[harmonic transition-state theory on RPBE//rev-vdW-DF2] the reaction Ir(CH2CHCHCH)(Cp)* → Ir(Cp)* + CH2CHCHCH* on Ir(100): decadic logarithm of the forward rate coefficient in s⁻¹ at 200 °C = 9.5, decadic logarithm of the forward rate coefficient in s⁻¹ at 300 °C = 10.1, decadic logarithm of the forward rate coefficient in s⁻¹ at 400 °C = 10.5, common logarithm of the rate constant of the back reaction in s⁻¹ per site, at 300 °C and unit coverages = 1.2
[harmonic transition-state theory on r2SCAN+rVV10//rev-vdW-DF2] reaction SiH(CH3)3* → SiH(CH3)2* + CH3* on Mo(110) precovered with 2.3 acac per nm², 1.75 nm² cell, acac: acetylacetonate (remark: the same calculation in rev-vdW-DF2 missed its lab check on clean surfaces' barriers; the layer has a lower arrangement that the search missed; only an estimate, as no saddle converged; may be too fast, as any rise to the separated fragments isn't counted; further bonds break past the saddle): decadic logarithm of the forward rate coefficient in s⁻¹ at 200 °C = 0.5, decadic logarithm of the forward rate coefficient in s⁻¹ at 300 °C = 2.2, decadic logarithm of the forward rate coefficient in s⁻¹ at 400 °C = 3.5, log10 of the reactive sticking coefficient at 300 °C, neglecting site blocking by the layer = -9.8